Computed values

Formula; Symmetry; Case; Theory; Remark; Isotropic hyperfine parameter a for zirconium-91 [MHz]
HfZrO4 (HZO); Pc, monoclinic; pair made of a C atom occupying an O lattice site and a Sr atom occupying a Hf lattice site (CO–SrHf), polar orthorhombic phase, Hf and Zr in alternate (001) planes, charge +1, spin 1/2, on the O site with 2 Hf and 2 Zr at a mean 2.19 Å, about C1 symmetry, nucleus: Zr with 6 O at 2.03 to 2.31 Å and 1 C at 2.28 Å, 2.28 Å from the atom with the most spin; DD-PBE0 on HSE06 geometries; "this charge is never the stable one; the isotropic part is numerically unsure by about 3 MHz; the isotropic part lacks core polarization"; -19.6
monoclinic ZrO2; P21/c; Al on Zr's site next to Hf on Zr's site, charge 0, spin 1/2, about C1 symmetry, nucleus: Zr with 7 O at 2.03 to 2.33 Å, 2.33 Å from the atom with the most spin; PBEsol on HSE06 geometries; "a lower, rearranged state exists; the isotropic part is numerically unsure by about 3 MHz; the isotropic part lacks core polarization"; 7.38